Calculations on tetragonal SnSbO$_{4}$ in I$\bar{4}$m2 with LAK yield a density of states N(E) averaged over approximately E$_{F}$ ± 0.2 eV of 0.179 states/eV per atom.
Calculations on tetragonal BaAl$_{4}$ intermetallic in I4/mmm (-0.75% (001) biaxial strain) with LDA yield a density of states N(E) averaged over approximately E$_{F}$ ± 0.2 eV of 0.284 states/eV per atom.
With HSE06, we obtain for tetragonal nickel gallium arsenide (Ni$_{5}$GaAs) in P4/mmm a formation energy from the elements of -0.34 eV/atom.
With PBEsol+SOC, we obtain for trigonal W$_{2}$Ru$_{7}$Co intermetallic in P3m1 a density of states N(E) averaged over approximately E$_{F}$ ± 0.2 eV of 0.903 states/eV per atom, a maximum atom-resolved spin moment of 0.463 Bohr magnetons and a maximum absolute local orbital moment of 0.032 Bohr magnetons.
With B3LYP, we obtain for rhombohedral scandium(III) selenide (Sc$_{2}$Se$_{3}$) in R$\bar{3}$ a calculated lowest direct band-gap energy E$_{dir}$ of 2.427 eV. Experimentally, Sc2Se3 (Fddd) has a band gap of 2.13 eV.
Calculations on CaTaNO2 in #123 with SevenNet-l3i5 (machine-learned potential) yield a c$_{44}$ of 89.01 GPa, a polycrystalline Poisson's ratio ν (Hill average) of 0.271, an aggregate compressional wave velocity V$_{P}$ of 7.143 km/s, a v$_{t}$ (polycrystal) of 4.001 km/s and a θ$_{D}$ from elastic constants of 562.7 K.
With r²SCAN, we obtain for TaSi5CGe5 in P3m1 a calculated density of 4.854 g/cm^3, a mean distance to the closest neighbouring atom of 2.283 angstrom, a unit-cell edge length a of 3.761 angstrom, a unit-cell parameter c of 19.45 angstrom and an avg. NN distance at the Ta site (4 neighbors) of 2.534 angstrom.
With r²SCAN+D3(BJ), we obtain for PdO2F5 in P1 (+2.4% uniaxial strain along [001]) a unit-cell edge length a of 3.971 angstrom, a unit-cell parameter b of 4.741 angstrom, a unit-cell parameter c of 6.328 angstrom, a calculated density of 3.934 g/cm^3, a mean distance to the closest neighbouring atom of 1.730 angstrom and a shortest F–neighbor distance in the first coordination shell of 1.900 angstrom.
Calculations on tetragonal strontium indium aluminum sulfide (SrInAlS$_{4}$) in P4/nbm with PBEsol yield a hole effective mass m$_{h}$* harmonically averaged over directions of 1.037 m₀, a Hill-averaged shear modulus G$_{H}$ of 19.86 GPa, a Young's modulus (Voigt–Reuss–Hill average) of 50.44 GPa, a c$_{11}$ of 60.99 GPa and a c$_{12}$ of 18.67 GPa.
With PBEsol, we obtain for Ag3AsS4 in Pmn21 a formation energy from the elements of -0.09 eV/atom.
With HSE06, we obtain for ZrTaNb6 in Amm2 a formation energy from the elements of 0.06 eV/atom.
Calculations on rhombohedral cesium bismuth chloride (CsBiCl$_{6}$) in R$\bar{3}$m with PET-OMat-S (machine-learned potential) yield a formation energy from the elements of -1.14 eV/atom.
Calculations on monoclinic Sr$_{2}$ZnO$_{2}$I$_{2}$ in C2/m with PBEsol yield a formation energy from the elements of -2.10 eV/atom.
With PBEsol, we obtain for Co2AgS4 in Fd-3m a density of states N(E) averaged over approximately E$_{F}$ ± 0.4 eV of 0.519 states/eV per atom.
With PBEsol, we obtain for orthorhombic Ag$_{5}$Pd$_{3}$ intermetallic in Amm2 a calculated VBM–CBM gap of 0.00 eV.
With PBEsol, we obtain for W6Ni7 in R-3m (+1.5% biaxial strain in the (0001) plane) a mean atomic volume of 12.8 A^3/atom.